At the PBEsol level, the MgBe₂Se₃(010) surface in #9 (film thickness 17.3 Å) shows an EA of 3.2 eV.
When CaO2 (CaC2 type, I4/mmm) is measured, the formation enthalpy is -157.5 kcal/mol (298 K). According to PBEsol, CaO₂ in #15 has a formation energy of -2.1 eV atom⁻¹.
According to r2SCAN, arsenic on the germanium site in ScGe in #63 (As doping level: 25%) has a DOS within ~0.4 eV of E_F of 0.396 states/eV per atom.
At the r2SCAN level, a neutral Ba vacancy in BaAl2Sn2 in I4/mmm (25-atom cell, from the pure elements) (remark: doubtful: it includes the strain energy of another functional's geometry) shows a formation enthalpy of 2.8 eV.